Formula & Space group & Case & Theory & Remark & Highest phonon wavenumber at q = 0 (without LO–TO splitting) [cm⁻¹] & measured \\
\hline
RbCs$_{2}$Bi & Fm-3m & - & PET-OMAD-S (machine-learned potential) & without LO-TO splitting & 66 & - \\
SnSSe & Pmn21 & - & r²SCAN+D3(BJ) & without LO-TO splitting & 324 & - \\
ζ′-Au$_{5}$Sn & - & uniaxial strain ∥ [0001]: -0.75% & DFT (r2SCAN) & without LO-TO splitting & 136 & - \\
ZrSnSSe$_{3}$ & P3m1 & under 1.5 GPa pressure & r²SCAN+rVV10 & without LO-TO splitting & 315 & - \\
Co$_{2}$Al$_{3}$ & P-3m1 & - & optB88-vdW & without LO-TO splitting & 375 & - \\
Al$_{6}$P$_{5}$As & C222 & under 1 GPa pressure & DFT (r2SCAN) & without LO-TO splitting & 459 & - \\
AuZnGaSe$_{3}$ & Cm & - & DFT (r2SCAN) & without LO-TO splitting & 264 & - \\
Ba$_{2}$AuBi & Fm-3m & - & PBEsol+D3(BJ) & without LO-TO splitting & 95 & - \\
S & Cmme & at 2 GPa & DFT (LDA) & without LO-TO splitting & 731 & S (orthorhombic (rhombic), Fddd) at ambient pressure: highest zone-centre phonon 473 cm⁻¹ (polycrystal, 300 K, Raman-active Ag internal mode, Raman scattering) \\
BaMgAgGe2 & I-4m2 & - & DFT-PBEsol & without LO-TO splitting & 250 & - \\
Ca2Cu2SiGe & P-6m2 & on the lattice of Ca2Zn2SiGe & HSE12+SOC & without LO-TO splitting & 259 & - \\
Mg$_{2}$Si$_{2}$GeO$_{8}$ & C2 & - & DFT (r2SCAN) & without LO-TO splitting & 795 & - \\